1. Zn3Ag3Pd2CoSc3 (Imm2, no. 44): r²SCAN mean Co–neighbor distance (8 nearest neighbors) 2.727 Å
2. YSc2N (R-3m): r²SCAN ρλ perpendicular to the c-axis 15.11 10⁻¹⁶ Ω m², ρ0λ along c 15.50 10⁻¹⁶ Ω m²
3. Ni2Te (Cmcm, no. 63): DFT-LDA softest optical mode frequency at q = 0 (negative if unstable) 81.98 cm^-1
4. RhTiBaP2 (F222, no. 22): r²SCAN volume per atom 21 Å³ per atom
5. V3HfP2 (I4mm, no. 107), under biaxial strain of -1.5% in the (110) plane: HSE softest optical mode frequency at q = 0 (negative if unstable) 117.9 cm^-1
6. Pt3Rh (Pm-3m): BEEF-vdW (remark: doubtful) mean Fermi speed 2.857 10⁵ m/s
7. ZnNiAs (F-43m, no. 216): r2SCAN+rVV10 volume per atom 15 Å³ per atom
8. Cr2SiMoC4 (P3m1, no. 156), at the lattice parameters of Ti2SiMoC4: r²SCAN softest optical mode frequency at q = 0 (negative if unstable) 89.29 cm^-1
9. ZnCu2Ti (Fm-3m, no. 225): r²SCAN room-temperature resistivity 16 μΩ·cm
10. ordered Sc0.5Al0.5N (P3m1, no. 156), 5 GPa: G0W0+BSE lowest direct exciton binding energy 0.393 eV, optical gap (lowest bright exciton) 4.514 eV, index of refraction n at a wavelength of 589 nm accounting for electron-hole attraction 2.351
11. Mn2FeGe (F-43m): rMGGAC (remark: doubtful) density of electronic states g(E) within roughly 0.2 eV on either side of the Fermi level 0.621 states/eV per atom, mean Fermi speed 1.708 10⁵ m/s, spin polarization near the Fermi level 18.98 %, largest single-site spin moment (m_max) 3.640 μ_B
12. V4Pt (R-3m): r²SCAN a-axis length 4.231 Å, cell length c 13.03 Å, crystal density 9.833 g/cc, avg. NN distance rNN 2.515 Å
13. GeSe2 (I-42d, no. 122): r²SCAN static dielectric constant 9
14. CdPd5 (Cmmm, no. 65): GGA-PBEsol formation energy per atom -0.2 eV atom⁻¹
15. Zn6S5Te (Cm, no. 8): HSE theoretical min. direct gap 1.808 eV
16. Cd2BaO3 (P-3m1, no. 164): MACE-MPA-0 (machine-learned potential) C44 32.15 GPa, νH 0.367, longitudinal sound velocity vl (polycrystalline) 4.330 km/s, S-wave velocity of the polycrystalline material 1.985 km/s, θD from the mean sound velocity 264.3 K
17. breithauptite (NiSb) (P63/mmc): BEEF-vdW density of electronic states g(E) within roughly 0.2 eV on either side of the Fermi level 0.570 states/eV per atom, mean Fermi speed 6.309 10⁵ m/s
18. Al3CoAg2 (P4/mmm, no. 123): PET-OMat-S (machine-learned potential) C44 26.29 GPa, νH 0.379, longitudinal sound velocity vl (polycrystalline) 4.593 km/s, S-wave velocity of the polycrystalline material 2.031 km/s, θD from the mean sound velocity 276.6 K
19. SnPd2Ca (R-3m, no. 166): r2SCAN+rVV10 formation energy per atom -0.7 eV atom⁻¹
20. AgTeF6 (Fm-3m): HSE softest optical mode frequency at q = 0 (negative if unstable) 34.58 cm^-1
21. ordered Cd0.25Hg0.75O (Pm-3m, no. 221): PET-OMAD-S (machine-learned potential) volume per atom 14 Å³ per atom
22. YC8 (P6/mmm, no. 191): HSE theoretical Eg 0.0 eV
23. ordered Ta1.5Nb0.5CSe2 (Cm, no. 8): DFT-LDA (remark: doubtful: it includes the strain energy of another functional's geometry) formation energy per atom -0.8 eV atom⁻¹
24. ZnAuNiY (R3m, no. 160), at the lattice parameters of YNiCuZn: MS2 density of electronic states g(E) within roughly 0.2 eV on either side of the Fermi level 0.530 states/eV per atom, mean Fermi speed 5.437 10⁵ m/s